DFT results

Within PBE0, Zn on Al's site next to a vacancy of Al in alpha-Al2O3 (space group R-3c) (remark: Zn_Al–v_Al(+1) can rearrange into a lower defect; Zn_Al–v_Al(0) can rearrange into a lower defect; Zn_Al–v_Al can rearrange into a lower defect) is found to have a transition level above valence band (+1/0) of 1.20 eV. Within r2SCAN+rVV10 with HSE06 band edges, a F atom occupying a Se lattice site (F_Se) in orthorhombic Ba2AsSe3Br (space group Pnma, #62) (Wyckoff 8d, x = 0.21, y = 0.0, z = 0.42, optimal growth conditions for forming this defect) is found to have a formation energy with Fermi level at valence band top (charge +1) of 0.79 eV, a formation energy with Fermi level at valence band top (charge 0) of 1.71 eV and a formation energy with Fermi level at valence band top (charge -1) of 3.21 eV. A N-on-Ga antisite defect (N_Ga) in orthorhombic ordered In0.5Ga0.5N (space group Pmc2_1, #26) was studied in r2SCAN with HSE06 band edges, where its transition level above valence band (+1/0) equals 1.18 eV and its transition level below conduction band (+1/0) equals 0.40 eV. W in dilute solid solution in CrSi2-type TaGe2 was studied in r²SCAN (remark: it replaces Ta; with a chemical potential of -0.67 eV for the replaced atom), where its heat of solution from its element equals 0.55 eV. Li on Zn's site in Zn2GeSiN4 (space group P21) (site 2a at 0.08 0 0.37) was studied in r2SCAN with HSE06 band edges (remark: further charges may be stable), where its transition level above valence band (0/-1) equals 0.74 eV and its transition level below conduction band (0/-1) equals 3.42 eV. the cubic Fe3PtN (100) surface (space group Pm-3m, #221) (top layer Fe2N, then FePt) was studied in r²SCAN, where its work function equals 4.14 eV. Within r²SCAN, the triclinic CdSnGeAsP (001) surface (space group P1, #1) (top layer half a plane of Cd, then SnAs) is found to have a work function of 3.38 eV. Within r2SCAN+rVV10 with HSE06 band edges, a Cd-on-Te antisite defect (Cd_Te) in monoclinic MgCd2Te3 (space group Cc, #9) (Wyckoff position 4a (0.38, 0.42, 0.13)) (remark: further charges may be stable) is found to have a transition level above valence band (+2/0) of 1.02 eV and a transition level below conduction band (+2/0) of 1.13 eV. Within r²SCAN, the (10-10) surface of LaInO3 (space group P63/mmc) (ending in InO2 over La2O2, from the bulk band edges) is found to have an electron affinity of 3.21 eV. Within HSE06, the sarcopside-type Ni3(PO4)2 (101) surface (top layer 2 O, then P, from the bulk band edges) is found to have an ionization potential of 9.18 eV. A Zr atom occupying a La lattice site (Zr_La) in rhombohedral La6MoO12 (space group R-3, #148) was studied in r2SCAN with HSE06 band edges (remark: further charges may be stable), where its unpaired electrons (charge +1) equals 0.00 and its unpaired electrons (charge 0) equals 1. Within r2SCAN+rVV10, the trigonal SrCd2As2 (0001) surface (space group P-3m1, #164) (top layer Cd, then As) is found to have a tensile surface stress averaged over directions of 0.4 N/m.